Simulation summary

| formula | space group | theory | remark | result |
|---|---|---|---|---|
| Sr2FeF6 | P21/c | r2SCAN+U | - | elastic constant (C11) 43.4 GPa; elastic constant (C12) 40.2 GPa; elastic constant (C13) 26.7 GPa; elastic constant (C22) 98.0 GPa; elastic constant (C23) 47.9 GPa; elastic constant (C33) 80.6 GPa |
| C3Lu2N6 | R32 | r2SCAN | - | elastic constant (C11) 91.7 GPa; elastic constant (C12) 56.5 GPa; elastic constant (C13) 85.9 GPa; elastic constant (C33) 309 GPa; elastic constant (C44) 28.8 GPa; elastic constant (C14) -1.5 GPa |
| FGe6Sr10 | I-42m | r2SCAN | - | elastic constant (C11) 68.6 GPa; elastic constant (C12) 15.9 GPa; elastic constant (C13) 23.8 GPa; elastic constant (C33) 51.3 GPa; elastic constant (C44) 27.2 GPa; elastic constant (C66) 28.1 GPa |
| HfCoRhCu | Pmmm | r2SCAN | - | elastic constant (C44) 118 GPa; elastic constant (C55) 110 GPa; elastic constant (C66) 129 GPa |
| AlNi9Zr2 | P4/mmm | r2SCAN | - | elastic constant (C11) 276 GPa; elastic constant (C12) 146 GPa; elastic constant (C13) 153 GPa; elastic constant (C33) 268 GPa; elastic constant (C44) 119 GPa; elastic constant (C66) 109 GPa |
| Ga4IrRh3Y2 | P-4m2 | r2SCAN | - | elastic constant (C11) 193 GPa; elastic constant (C12) 103 GPa; elastic constant (C13) 121 GPa; elastic constant (C33) 188 GPa; elastic constant (C44) 25.0 GPa; elastic constant (C66) 39.5 GPa |
| GeO3Sn | P21/c | r2SCAN+rVV10 | elastically unstable | elastic constant (C44) 17.5 GPa; elastic constant (C55) 15.6 GPa; elastic constant (C66) -0.5 GPa; elastic constant (C15) -3.7 GPa; elastic constant (C25) 1.6 GPa; elastic constant (C35) -30.3 GPa |
| FeO8Se2Sr | P-1 | r2SCAN+U | - | elastic constant (C44) 35.4 GPa; elastic constant (C55) 31.8 GPa; elastic constant (C66) 31.9 GPa; elastic constant (C14) -12.2 GPa; elastic constant (C15) 2.5 GPa; elastic constant (C16) -1.2 GPa |
| Ge2La6MnS14 | P3 | r2SCAN | - | elastic constant (C15) -1.5 GPa |
| BaCu2GeSn | P4/nmm | r2SCAN | - | elastic constant (C11) 114 GPa; elastic constant (C12) 36.7 GPa; elastic constant (C13) 49.8 GPa; elastic constant (C33) 105 GPa; elastic constant (C44) 46.1 GPa; elastic constant (C66) 35.5 GPa |
| Ba2CdBi2 | Cmc21 | r2SCAN+rVV10 | - | elastic constant (C44) 12.0 GPa; elastic constant (C55) 22.1 GPa; elastic constant (C66) 27.1 GPa |
| La5Rh3Al2 | I213 | r2SCAN | - | elastic constant (C11) 104 GPa; elastic constant (C12) 49.4 GPa; elastic constant (C44) 14.0 GPa |